First-principles data

crystal & case & functional & remark & result \\
\hline
bcc Mo(110)/CsCl-type OsSi(110) interface & stacking from bottom to top, 11:6 coincidence cell, strain ≤ 1.4%, close-packed rows rotated by 9° from one crystal to the next & PBEsol + Landauer transport & the same calculation in r2SCAN missed its lab check on sharp joins of pure metals; an idealized interface & specific resistance (resistance × area) 3.13 fΩ m²; mean reflection coefficient for electrons arriving from the bottom Mo layer 82.4 %; R̄ (incident from the upper OsSi) 51.7 %; Landauer conductance per unit cross-sectional area 0.2144 ×10¹⁵ S/m² \\
(111)/(110) interphase boundary between fcc iridium and CsCl-structure RuSi & layers bottom-up, 13:7 surface cells, max. strain 1%, close-packed directions parallel & PBEsol + Landauer transport & the same calculation in r2SCAN missed its lab check on sharp joins of pure metals; an idealized interface & specific resistance (resistance × area) 3.03 fΩ m²; mean reflection coefficient for electrons arriving from the bottom Ir layer 88.3 %; R̄ (incident from the upper RuSi) 46.1 %; Landauer conductance per unit cross-sectional area 0.2219 ×10¹⁵ S/m² \\
Σ61 (954)[-111] symmetric tilt grain boundary in bcc W & - & LAK + Landauer transport & the same calculation in r2SCAN missed its lab check & specific resistance (resistance × area) 1.34 fΩ m²; mean electron reflectivity 49.4 %; Landauer conductance per unit cross-sectional area 0.3696 ×10¹⁵ S/m² \\
the Ta-terminated rock-salt TaN(111) / MnP-type NiSi(010) junction & listed from the bottom up, matched at 10:3 surface cells, strained by up to 1.7%, each crystal's close-packed rows turned from the last one's by 7° & LAK + Landauer transport & the same calculation in r2SCAN missed its lab check on sharp joins of pure metals; an idealized interface; may not be converged; a lower structure may exist & specific resistance (resistance × area) 2.41 fΩ m²; mean electron reflection probability 1 − ⟨T⟩, incident from the bottom TaN lead 83.5 %; R̄ (incident from the upper NiSi) 49.2 %; Landauer conductance per unit cross-sectional area 0.2757 ×10¹⁵ S/m² \\